PET-MAD-S 1.6 (machine-learned potential) gives BiTe4Tl3 (I4/mmm, #139) an elastic constant C44 of 7.64 GPa, a Poisson's ratio (Hill average) of 0.341, a longitudinal speed of sound in a polycrystal of 2.529 km/s, a transverse speed of sound in a polycrystal of 1.242 km/s and an elastic Debye temperature of 128.4 K. PBEsol predicts that NaSb (P21/c) has a hole mass (harmonic mean over directions) of 0.640 m_e.